Simulation summary

With r2SCAN on HSE06 geometries, we obtain for the Ti–Si complex (TiSi–SiC) in 4H-SiC (4H polytype, charge +3, spin 1/2, on the quasi-cubic site of C and the quasi-cubic site of Si, about Cs symmetry, nucleus: Si with 4 C at 1.88 to 1.91 Å, 5.08 Å from the atom with the most spin, mean of 2 alike) (remark: the ground state is unsure; the isotropic part lacks core polarization) an isotropic ²⁹Si hyperfine parameter A_iso of -15.1 MHz and an anisotropic ²⁹Si hyperfine constant b (A∥ = a + 2b) of -2.56 MHz.